Simulation summary

| Formula | Symmetry | Case | Method | Result |
|---|---|---|---|---|
| Nb2OS5 | No. 2 | - | r2SCAN+rVV10 | formation energy -1.14 eV/atom |
| copper tantalum telluride | No. 215 | gap: HSE06, wavelength: 1550, thickness: 500 | r2SCAN+rVV10 with independent particles and HSE06's gap, at long wavelengths | long-wave refractive index by independent particles 3.05; long-wave birefringence by independent particles 0.000 |
| cadmium hydroxybromide | No. 14 | - | r2SCAN+rVV10 | calculated least direct gap 3.05 eV |
| YbLa2Si2Te2 | No. 164 | - | r2SCAN meta-GGA | density 6.47 g/cm³; cohesive energy 4.77 eV/atom; states at Fermi level 0.685 per eV per atom |